We ran HSE06 hybrid DFT on CuInCr4S8 (F-43m) and found that its theoretical smallest direct gap is 1.84 eV.
We ran r2SCAN+rVV10 on Fe2HfSe4 (P4_122, tetragonal) and found that its theoretical smallest direct gap is 0.33 eV.
When AlGe3N5 (Pna21) is calculated with r2SCAN meta-GGA, the theoretical smallest direct gap is 3.05 eV.
We ran HSE06+D3 on chlorine azide (Pbcm, orthorhombic) and found that its theoretical smallest direct gap is 3.84 eV, its volumetric mass density is 1.57 g/cm^3 and its decomposition energy ΔE_d (compound minus competing phases) is 853 meV atom⁻¹.
We ran r2SCAN meta-GGA on Nd4Cu5O11 (C2/m) (remark: 4f levels left out) and found that its theoretical smallest direct gap is 0.79 eV.
When Hf2O3Se (P-1, triclinic) is calculated with r2SCAN+rVV10, the theoretical smallest direct gap is 0.80 eV.
When Li3HTeO5 (P-1, triclinic) is calculated with HSE06 hybrid DFT, the theoretical smallest direct gap is 4.74 eV and the theoretical band gap including spin-orbit coupling is 4.67 eV.
When PbHg2O2 (R-3m, rhombohedral) is calculated with r2SCANh, the theoretical smallest direct gap is 1.18 eV, the theoretical band gap including spin-orbit coupling is 0.83 eV, the volumetric mass density is 9.47 g/cm^3 and the decomposition energy ΔE_d (compound minus competing phases) is 97 meV atom⁻¹.